Ru<sub>8</sub>PbB<sub>9</sub> [No. 9], middle impurity pair by MACE-MPA-0 (machine-learned potential) (remark: doubtful: the cell, or its vacuum, may be too small for this result) → binding energy E<sub>b</sub> of the defect pair (negative for attraction) 0.684 eV
Ca2In4O7N [Cm], close pair by hybrid DFT (HSE06) (remark: doubtful: it includes the strain energy of another functional's geometry) → binding energy E<sub>b</sub> of the defect pair (negative for attraction) -1.326 eV
Mo4Cr2S4AsSe7 [Cm], middle pair by GAM (remark: doubtful: it includes the strain energy of another functional's geometry) → binding energy E<sub>b</sub> of the defect pair (negative for attraction) -0.195 eV
Bi<sub>8</sub>Se<sub>5</sub>Cl [No. 166], long dopant–dopant distance by GFN1-xTB (tight binding) → binding energy E<sub>b</sub> of the defect pair (negative for attraction) 0.368 eV
LuGaB<sub>2</sub>O<sub>5</sub>N [No. 1], middle impurity pair by HISS (remark: doubtful: it includes the strain energy of another functional's geometry) → binding energy E<sub>b</sub> of the defect pair (negative for attraction) 0.030 eV
Cd3Zn6Se3AsTe5 [Cm], middle pair by hybrid DFT (HSE06) (remark: doubtful: it includes the strain energy of another functional's geometry) → binding energy E<sub>b</sub> of the defect pair (negative for attraction) -0.094 eV
Hf<sub>8</sub>AgAu<sub>7</sub>In<sub>8</sub> [No. 115], long dopant–dopant distance by DFT (r2SCAN) → binding energy E<sub>b</sub> of the defect pair (negative for attraction) -0.003 eV
In<sub>3</sub>Ga<sub>6</sub>As<sub>8</sub>Te [No. 160], long dopant–dopant distance by r²SCAN+rVV10 (remark: doubtful) → binding energy E<sub>b</sub> of the defect pair (negative for attraction) 0.151 eV
K<sub>9</sub>Ba<sub>9</sub>Sb<sub>8</sub>Te [No. 1], middle impurity pair by r²SCAN+rVV10 → binding energy E<sub>b</sub> of the defect pair (negative for attraction) 0.122 eV
Mg<sub>8</sub>O<sub>2</sub>AsS<sub>5</sub> [No. 8], long dopant–dopant distance by AM05 (remark: doubtful: it includes the strain energy of another functional's geometry) → binding energy E<sub>b</sub> of the defect pair (negative for attraction) 0.057 eV
Mn<sub>7</sub>VB<sub>8</sub> [No. 9], long dopant–dopant distance by PET-OMat-S (machine-learned potential) → binding energy E<sub>b</sub> of the defect pair (negative for attraction) 0.027 eV
Mg8PSe7 [Cm], far pair by revPBE0 (remark: doubtful: it includes the strain energy of another functional's geometry) → binding energy E<sub>b</sub> of the defect pair (negative for attraction) -0.035 eV
Mg<sub>7</sub>CuSi<sub>4</sub> [No. 6], long dopant–dopant distance by hybrid DFT (HSE06) (remark: doubtful: it includes the strain energy of another functional's geometry) → binding energy E<sub>b</sub> of the defect pair (negative for attraction) -0.042 eV
Ta<sub>4</sub>CdRh<sub>11</sub> [No. 40], long dopant–dopant distance by TM (remark: doubtful: it includes the strain energy of another functional's geometry) → binding energy E<sub>b</sub> of the defect pair (negative for attraction) 0.056 eV
K<sub>6</sub>Pt<sub>3</sub>Ge<sub>2</sub>C<sub>16</sub>N<sub>18</sub> [No. 12], middle impurity pair by N12 (remark: doubtful: it includes the strain energy of another functional's geometry) → binding energy E<sub>b</sub> of the defect pair (negative for attraction) -2.860 eV
Ta<sub>4</sub>Ir<sub>4</sub>Al<sub>7</sub>Pb [No. 139], middle impurity pair by CHGNet 0.3.0 (machine-learned potential) → binding energy E<sub>b</sub> of the defect pair (negative for attraction) -0.073 eV
Cu10In5B5As2S18 [P1], close pair by MACE-MPA-0 (machine-learned potential) → binding energy E<sub>b</sub> of the defect pair (negative for attraction) -0.128 eV
Ag9Ga2Sn16 [Cm], far pair by hybrid DFT (HSE06) (remark: doubtful: it includes the strain energy of another functional's geometry) → binding energy E<sub>b</sub> of the defect pair (negative for attraction) -0.096 eV
Ba<sub>3</sub>AlSb<sub>2</sub>SO<sub>8</sub> [No. 2], short dopant–dopant distance by HSEsol (remark: doubtful: it includes the strain energy of another functional's geometry) → binding energy E<sub>b</sub> of the defect pair (negative for attraction) -0.648 eV
MoGe<sub>5</sub>N<sub>8</sub> [No. 53], long dopant–dopant distance by MS0 (remark: doubtful: it includes the strain energy of another functional's geometry) → binding energy E<sub>b</sub> of the defect pair (negative for attraction) -0.213 eV
Mg<sub>4</sub>Al<sub>2</sub>Ta<sub>2</sub>SeN<sub>7</sub> [No. 1], long dopant–dopant distance by CHGNet 0.3.0 (machine-learned potential) (remark: doubtful) → binding energy E<sub>b</sub> of the defect pair (negative for attraction) -0.054 eV
Cs<sub>3</sub>Ca<sub>3</sub>SeI<sub>8</sub> [No. 1], short dopant–dopant distance by PET-OMat-S (machine-learned potential) → binding energy E<sub>b</sub> of the defect pair (negative for attraction) -0.849 eV
CoRh<sub>7</sub>Al<sub>8</sub> [No. 227], long dopant–dopant distance by hybrid DFT (HSE06) (remark: doubtful: it includes the strain energy of another functional's geometry) → binding energy E<sub>b</sub> of the defect pair (negative for attraction) 0.004 eV
Sc9NbGe6 [P-6], close pair by hybrid DFT (HSE06) (remark: doubtful: it includes the strain energy of another functional's geometry) → binding energy E<sub>b</sub> of the defect pair (negative for attraction) -0.530 eV